manganese chloride (Mn$_{7}$Cl$_{8}$) [R3m], transition: Curie by r2SCAN+rVV10 fit to orders -> Weiss constant from a fit to ordered spin states -570 K